Computed values

Task: estimate the r2SCAN+rVV10 result for a neutral Zr-on-Co antisite in Zr2Co6B (Fm-3m) (36-atom cell, from the pure elements) (remark: doubtful: it includes the strain energy of another functional's geometry).
Answer: formation energy 1.97 eV

Task: estimate the vdW-DF2 result for a neutral vacancy on the In sublattice (V_In) (next to 1 N) in monoclinic ordered In₁.₅Ga₁.₅N₂As (Cm) (pure-element reservoirs, 36-atom supercell) (remark: doubtful: it includes the strain energy of another functional's geometry).
Answer: formation energy -1.94 eV

Q: What does DFT-HSE06 give for a neutral vacancy on the Pt sublattice (V_Pt) (site 1 of 4) in tetragonal Pt₉ZnIn₂ (P4/mmm) (pure-element reservoirs, 24-atom supercell) (remark: doubtful: it includes the strain energy of another functional's geometry)?
A: The formation energy is 2.06 eV.

Q: What does DFT-HSE06 give for a neutral vacancy on the Zn sublattice (V_Zn) in orthorhombic CsKZnSn (Ama2) (pure-element reservoirs, 32-atom supercell) (remark: doubtful: it includes the strain energy of another functional's geometry)?
A: The formation energy is 0.95 eV.